Calculated properties

crystal  symmetry  case  theory  result
Na  Im-3m  -2.25% biaxial strain in the (111) plane  PBEsol  in-plane ρ0 × λ (⊥ c) 13.68 10⁻¹⁶ Ω m²; ρλ along the c-axis 13.73 10⁻¹⁶ Ω m²; direction-averaged in-plane stress σip (positive for tension) -0.366 GPa
ordered Zn0.25Mg0.75  P-6m2, hexagonal  -  r2SCAN  in-plane ρ0 × λ (⊥ c) 10.92 10⁻¹⁶ Ω m²; ρλ along the c-axis 10.49 10⁻¹⁶ Ω m²
β-MoGe2  I4/mmm  -  r2SCAN  in-plane ρ0 × λ (⊥ c) 65.52 10⁻¹⁶ Ω m²; ρλ along the c-axis 46.17 10⁻¹⁶ Ω m²
LaYS2  R-3m  -  r2SCAN  in-plane ρ0 × λ (⊥ c) 12.83 10⁻¹⁶ Ω m²; ρλ along the c-axis 11.87 10⁻¹⁶ Ω m²